gaseous ClO3⁻, singlet, anion of: chlorine trioxide by ωB97X-D3(BJ) => stockholder (Hirshfeld) charge on Cl 0.36 e, charge on each oxygen atom by Hirshfeld partitioning -0.45 e